crystal, space group, case, method, remark, result
titanium dioxide, I41/amd, "migration of the Si_Ti–V_Ti pair, anatase, q = -4", r2SCAN meta-GGA, -, "migration energy along [1 0 0] 2.23 eV; energy of the highest-lying transition state in which the impurity atom moves 1.39 eV; Em (3D, upper bound) 3.07 eV"
SiC, -, "Al migration by the interstitial mechanism, 4H, charge +3", CCSD(T) embedded in RPA+, this method missed its lab check, hopping barrier within the (0 0 1) plane 2.47 eV
germanium dioxide, -, "oxygen vacancy hopping, rutile, q = +2", HSE06 hybrid DFT, not checked against measurements, migration barrier for a second-nearest-neighbor hop of 2.68 Å 1.72 eV
silicon, -, "lanthanum hopping between interstitial positions, q = +3", HSE06 hybrid DFT, "At the highest saddle the closed shell isn't the lowest electronic state; If the spin changes on the way, to 2 unpaired electrons, the barrier in r2SCAN could be as low as 0.94 eV; If the spin changes on the way, to 2 unpaired electrons, the barrier in HSE06 could be as low as 1.17 eV", migration energy Em for 3D transport 1.28 eV
BaGe4O9, P321, "Ba migration by the interstitial mechanism, charge: 2, path: the easiest", HSE06 on a learned potential's paths, -, migration energy ΔEm 1.00 eV
Ba2 O6 Ti1 Zr1, Fm-3m, "oxygen vacancy hopping, ion charge: -2, path: the easiest", HSE06 on a learned potential's paths, -, migration energy ΔEm 0.66 eV
N3 Y2 Zr2, C2/m, "nitrogen hopping between interstitial positions, path: the easiest", r2SCAN on a learned potential's paths, -, migration energy ΔEm 1.19 eV
Ca3 O1 Si1, Imma, "calcium hopping between interstitial positions, ion charge: 2, path: the easiest", r2SCAN on a learned potential's paths, -, migration energy ΔEm 0.26 eV
calcium fluoride, -, "calcium vacancy hopping, fluorite-type, q = -2", HSE06 hybrid DFT, not checked against measurements, migration barrier for the shortest hop (3.85 Å) 2.15 eV
Zn2Ti3O8, P4332, "O migration by the vacancy mechanism, charge: -2, path: the easiest", HSE06 on a learned potential's paths, -, migration energy ΔEm 0.84 eV
tungsten disulfide, P63/mmc, "gold hopping between interstitial positions, bulk 2H, q = +1", r2SCAN meta-GGA, "r2SCAN's barrier changed by -0.10 eV from the smaller supercell to the larger, so it may not be converged in the cell's size", barrier to migration along the (0 0 1) plane 0.29 eV
HfO2, P21/c, "Zr migration by the vacancy mechanism, monoclinic, on Hf's site, paired with a vacancy of Hf, charge -4", HSE06 hybrid DFT, -, migration energy along [0 0 1] 3.24 eV; energy of the highest-lying transition state in which the impurity atom moves 2.08 eV
Cl3 O10 Se2 Tb5, C2/m, "chlorine vacancy hopping, ion charge: -1, path: the easiest", HSE06 on a learned potential's paths, -, migration energy ΔEm 0.74 eV
indium phosphide, -, "titanium hopping between interstitial positions, q = +2, unpaired electrons: 2", RPA+ on r2SCAN's orbitals, -, migration energy Em for 3D transport 1.17 eV
Cl1 Dy1 Mo1 O4, C2/m, "chlorine vacancy hopping, ion charge: -1, path: the easiest", r2SCAN on a learned potential's paths, -, migration energy ΔEm 1.15 eV
carbon, -, "aluminum hopping between interstitial positions, diamond-cubic, q = +1", CCSD(T) embedded in RPA+, -, migration energy Em for 3D transport 0.51 eV
CdO, Fm-3m, "Cd migration by the vacancy mechanism, charge: 2, path: the easiest", HSE06 on a learned potential's paths, -, migration energy ΔEm 1.08 eV
hafnium silicate, -, "hydrogen hopping between interstitial positions, zircon-type, q = -1", RPA+ on r2SCAN's orbitals, this method missed its lab check, migration energy Em for 3D transport 0.36 eV
aluminum nitride, -, "gold hopping between interstitial positions, q = +1", RPA+ on HSE06's orbitals, "r2SCAN's value in the smaller cell, where this and the later corrections are taken, differs from the larger cell's by 0.26 eV; this method missed its lab check", hopping barrier within the (0 0 1) plane 1.24 eV
lithium tantalate, -, "hydrogen hopping between interstitial positions, rhombohedral, q = +1", HSE06 hybrid DFT, this method missed its lab check, migration energy along the [1 -1 -1] direction 0.54 eV
Al2O3, R-3c, "Hf migration by the interstitial mechanism, corundum, charge +4", HSE06 hybrid DFT, "1 of the search's elastic bands or relaxations gave no result, which could hide a lower path", migration barrier for 3D percolation 4.23 eV
gallium phosphide, -, "arsenic hopping between interstitial positions, q = -1", r2SCAN meta-GGA, -, migration barrier for 3D percolation 1.06 eV
germanium, -, "vanadium hopping between interstitial positions, q = +1, unpaired electrons: 4", RPA+ on r2SCAN's orbitals, "r2SCAN's gap at that k-point is only 0.50 eV in one structure, and the RPA is unsure at small gaps", migration energy Em for 3D transport 0.60 eV
ZrO2, P21/c, "C migration by the vacancy mechanism, monoclinic, on O's site, paired with a vacancy of O, charge 0", HSE06 hybrid DFT, -, migration energy along [0 1 0] 2.53 eV; energy of the highest-lying transition state in which the impurity atom moves 2.53 eV